Simulation summary

| formula | system | functional | average distance between the defect P atom and 3 neighboring W atoms [Å] | average distance between the defect Cl atom and 3 neighboring W atoms [Å] |
|---|---|---|---|---|
| 2H-tungsten(IV) selenide | Cl–P complex (Cl(Se)–P(Se)), 2H phase, experimental lattice constants, charge state 0, C_3v symmetry | GGA-PBEsol | 2.439 | 2.446 |